DFT results

amorphous 2:1:2 indium-gallium-zinc oxide, O atom (bonded to 1 In, 1 Ga and 1 Zn; 2.86 Å from the defect) at interstitial H (charge -1; as H on metal; nearest metals Zn at 1.6 Å, In at 1.9 Å, Ga at 3.4 Å, Zn at 3.5 Å and Zn at 3.5 Å) | HSE06 on r2SCAN geometries (remark: such values missed their lab check; a learned potential made the glass; usually not the lowest form at this charge) | ¹⁷O quadrupolar coupling constant C_Q 4.68 MHz
wurtzite aluminum nitride in P6₃mc, Nᵢ-Zr_Al complex, charge +1, spin 1/2, about C1 symmetry, nucleus: Al with 4 N at 1.86 to 1.91 Å, 2.42 Å from the atom with the most spin | DD-PBE0 on HSE06 geometries (remark: the isotropic part lacks core polarization) | isotropic component of the aluminum-27 hyperfine interaction 37.9 MHz | ²⁷Al dipolar hyperfine coupling b (A∥ = a_iso + 2b) 5.54 MHz
a shorted capacitor of polar (Pca21) Hf0.5Zr0.5O2 (001) between Ti-ended TiN(111) electrodes, 8 cation planes thick, ordered alloy, rock-salt TiN strained to fit the film, abrupt single-domain model, polarization counted from cubic fluorite, with Ta in place of the metal of the electrode's first plane at its top interface, at the top electrode | r2SCAN+rVV10 (remark: this method missed its lab check; includes any change in the interface's bonding) | change in electron Schottky barrier height on polarization reversal (P away from minus toward the electrode) -0.35 eV | effective screening length -0.029 Å
HZO in Pc, Si_Hf, net spin 0 μB at charge 0 and 1 μB at charge -1, in a metastable form at charge 0 | DD-r2SCAN (remark: other motions may carry the capture; the host also self-traps holes; from an extrapolated curve; such barriers missed their lab check, and real ones can be far lower) | Marcus-theory energy barrier to hole capture, initial charge -1 1.17 eV
beryllium and germanium co-doped zinc blende AlN, 16.7 at.% Be and 16.7 at.% Ge on the cation sublattice, stress-free, one quasi-random Al32Be8Ge8N48 cell | HSE06 on r2SCAN+rVV10 geometries (remark: not checked against measurements) | ΔE vs. wurtzite (B4) 12.8 meV per formula unit
CH₃OH* → CH₃O* + H* step on an Ru(0001) slab with 3.1 Me-amd per nm² already adsorbed, 1.59 nm² cell, Me-amd: N,N'-dimethylacetamidinate | harmonic transition-state theory on r2SCAN+rVV10//rev-vdW-DF2 (remark: the same calculation in rev-vdW-DF2 missed its lab check on clean surfaces' barriers) | base-10 logarithm of the forward reaction rate constant in s⁻¹ at 200 °C 6.9 | base-10 logarithm of the forward reaction rate constant in s⁻¹ at 300 °C 7.5 | base-10 logarithm of the forward reaction rate constant in s⁻¹ at 400 °C 8.0 | log10(k_rev/s⁻¹) at 300 °C, per site at unit coverages 2.8 | log10(reaction probability per collision from the gas) at 300 °C, site blocking by the layer ignored -5.0
Al₃Ru₂ in I4/mmm, vacancy-assisted Zr migration, starting from Zr on Ru's site and a vacancy of Ru, whose lowest pair has Zr moved to Al's site | r²SCAN | Q_Bader(Zr), lowest-energy state 1.50 e | μ(Zr) in the lowest-energy state 0 μ_B | ground-state relaxation volume 10.9 Å³ | nearest zirconium-ruthenium separation in the lowest-energy state 2.63 Å | nearest zirconium-aluminum separation in the lowest-energy state 2.81 Å
a-Si₂N₂O (1.7 NH₂ nm⁻², 3.4 OH nm⁻², 3.4 NH nm⁻²), etch step (*N)(*O)2Si(NH2) + HF(g) + H2O(g) → (*N)(*O)SiF(NH2) + *OH + H2O(g) (HF breaking the Si-O back bond, with H2O as the proton's relay), at the Si that starts bonded to O at 1.63, O at 1.64, N at 1.71 and N at 1.72 Å, whose 1.63 Å bond breaks, 1.18 nm² cell | r2SCAN+rVV10 (remark: this method missed its lab check on barriers; a higher saddle may lie on the way; a lower path may exist; its edge-sharing tetrahedra may be unusually reactive; one patch of a glass that a learned potential made; one site of one small amorphous model; the surface is metastable, as it has a lower form) | activation energy Ea with respect to the adsorbed reactant state 1.08 eV | transition-state energy relative to the separated reactants -0.64 eV | reverse barrier height measured from the adsorbed product state 0.66 eV
H-terminated Si(110) (one H per surface Si atom), ordered monolayer of the alkene C14H28 (Si-H* + R-CH=CH2 → Si-CH2CH2R*, R = dodecyl) | BEEF-vdW on rev-vdW-DF2 geometries (remark: not checked against measurements; a small difference, which magnifies errors) | differential reaction energy per molecule from 3.19 to 4.79 molecules/nm² (negative = favorable) -1.6 eV
amorphous 2:1:1 indium-gallium-zinc oxide, O atom (bonded to 2 In and 1 Ga; 2.61 Å from the defect) at interstitial H (charge -1; as H on metal; nearest metals In at 1.8 Å, In at 2.1 Å, In at 2.8 Å, Ga at 3.1 Å and In at 3.2 Å) | r²SCAN (remark: such values missed their lab check; a learned potential made the glass; usually not the lowest form at this charge) | ¹⁷O quadrupolar coupling constant C_Q 4.97 MHz | asymmetry parameter of the nuclear quadrupole interaction 0.21
bilayer of GaSe-type Ga2SeTe (Se-Ga-Ga-Te from the bottom) with its upper layer shifted 7/12 of the cell's long diagonal from AbbA AccA stacking, sites lettered from the bottom, anions in capitals, AbbA BaaB is at 1/3 | r2SCAN+rVV10 (remark: not checked against measurements) | energy relative to AbbA BaaB stacking 10.06 meV per unit cell | vdW gap d_vdW (atomic plane to atomic plane) 3.489 Å | out-of-plane potential difference (top minus bottom, in vacuum) 678.1 mV
amorphous 5:1:6 indium-gallium-zinc oxide, Zn atom (bonded to 4 O; 2.35 Å from the defect) at interstitial H (charge -1; as a hydroxyl; nearest metals Zn at 2.3 Å, Zn at 2.4 Å, Zn at 2.5 Å, In at 2.9 Å and Zn at 2.9 Å) | HSE06 on r2SCAN geometries (remark: such values missed their lab check; a learned potential made the glass; it may ionize in a larger cell; metals trap two of the electrons, and in HSE06 such forms are almost never as stable as charge +1; includes a lasting rearrangement of the glass) | ⁶⁷Zn quadrupole coupling C_Q (eQV_zz/h) 29.4 MHz